TaNb2N3 [No. 71], at 2 GPa / DFT (PBEsol) / atomic volume 10.5 Å³ per atom